First-principles data

Q: What does PBEsol on HSE06 geometries give for a F dopant on an O site in α-alumina (charge 0, spin 1/2, about C2 symmetry, nucleus: Al with 6 O at 1.82 to 1.99 Å, 2.76 Å from the atom with the most spin, mean of 2 alike) (remark: this charge is never the stable one; the isotropic part lacks core polarization)?
A: The ²⁷Al isotropic hyperfine coupling constant is 48.4 MHz and the axial part b of the aluminum-27 hyperfine interaction (A∥ = A_iso + 2b) is 1.17 MHz.

Q: What does DD-PBE0 on HSE06 geometries give for an Al vacancy adjacent to a C dopant on a N site in aluminum nitride (charge -1, spin 1/2, about Cs symmetry, nucleus: Al with 3 N at 1.87 to 1.92 Å and 1 C at 1.94 Å, 3.12 Å from the atom with the most spin) (remark: this charge is never the stable one; the isotropic part lacks core polarization)?
A: The ²⁷Al isotropic hyperfine coupling constant is 3.77 MHz and the axial part b of the aluminum-27 hyperfine interaction (A∥ = A_iso + 2b) is -0.48 MHz.